Calculated properties

- ScYN₂ [C2/m, no. 12], chemically ordered, R-3m: PET-OMat-S (machine-learned potential) ΔE relative to the C2/m configuration -5.969 meV per atom